DFT results

Within r2SCAN, an O atom (bonded to 1 In and 2 Ga; 2.85 Å from the defect) at an O vacancy (charge 0; the missing O was bonded to 2 In and 1 Ga; nearest metals Ga at 1.6 Å, In at 1.8 Å, In at 2.4 Å, Ga at 3.4 Å and In at 3.6 Å) in amorphous InGaZnO4 of low density (4.75 g/cm³) (remark: such values missed their lab check; a learned potential made the glass) is found to have a ¹⁷O quadrupolar coupling constant C_Q of 5.18 MHz and an EFG asymmetry parameter η of 0.16.